DFT results

[r²SCAN] Ba2LaTaO6 [R-3], +1.5% biaxial strain in the (0001) plane: CBM effective mass = 0.79 m0
[revPBE] SnHfZrPb₃O₉ [Pm], under uniaxial strain of +0.5% in the [100] direction (remark: doubtful): CBM effective mass = 0.39 m0
[r²SCAN] AlB₃N₂As₂ [Pmm2]: CBM effective mass = 0.52 m0
[PBEsol] Na6InAuS4 [R-3]: CBM effective mass = 0.82 m0
[r²SCAN] Sc₂CdTe₄ [I-4] (remark: doubtful): CBM effective mass = 0.57 m0
[PW91] CaB₂PtO₆ [R-3], under biaxial strain of +1.5% in the (10-10) plane, other dimensions fixed (remark: doubtful): CBM effective mass = 2.94 m0
[PBE] MgGeNP [P3m1]: CBM effective mass = 0.33 m0
[GLLB-SC] zinc-blende germanium carbide, (110) plane strained biaxially by -1.5%: CBM effective mass = 0.33 m0